DFT results

Task: estimate the ωB97M(2) with measured sublimation enthalpies result for Mo(C₆H₆)₂(g) + 8 O₃(g) → Mo(s) + 12 CO₂(g) + 6 H₂(g) (remark: the same calculation in ωB97M-V missed its lab check).
Answer: ΔrH(298 K) -65.91 eV

Q: What does ωB97M-V with measured sublimation enthalpies give for the reaction WOCl₄(g) + 2 Al(CH₃)₃(g) → W(s) + 2 Al(CH₃)Cl₂(g) + CO(g) + 3 CH₄(g) (remark: this method missed its lab check)?
A: The ΔrH(298 K) is -4.47 eV.

Task: estimate the ωB97M-V with measured sublimation enthalpies result for the reaction NiCp(NO)(g) + 3/2 chd(g) → Ni(s) + 3/2 C6H6(g) + CpH(g) + 1/2 N2(g) + H2O(g) (chd: 1,3-cyclohexadiene) (remark: this method missed its lab check).
Answer: ΔrH(298 K) -4.36 eV

Q: What does ωB97M-V with measured sublimation enthalpies and rev-vdW-DF2's formation energy of the solid give for the reaction Co(acac)2(g) + 2 SiH3CH3(g) → CoSi2(s) + 8/5 CH2CCCCH2(g) + 4 CO(g) + 49/5 H2(g) (acac: acetylacetonate) (remark: this method missed its lab check)?
A: The ΔrH(298 K) is 10.65 eV.

Task: estimate the ωB97M(2) with measured sublimation enthalpies and rev-vdW-DF2's formation energy of the solid result for the reaction 5 Mo(CO)6(g) + 9 SiH2Cl2(g) → Mo5Si3(s) + 6 SiHCl3(g) + 30 CO(g) + 6 H2(g) (remark: the same calculation in ωB97M-V missed its lab check).
Answer: ΔrH(298 K) 11.37 eV

Task: estimate the ωB97M(2) with measured sublimation enthalpies result for the reaction Pt(CH3)2(CO)2(g) + HCOOH(g) → Pt(s) + CO2(g) + 2 CO(g) + 2 CH4(g) (remark: the same calculation in ωB97M-V missed its lab check).
Answer: ΔrH(298 K) -1.47 eV